Computed values

Q: What does r²SCAN+rVV10 give for As1 Sr1 (Pbca, #61)?
A: The energy above the convex hull is 81 meV/atom, the cohesive energy Ec is 3.72 eV per atom and the theoretical density is 4.48 g/cm³.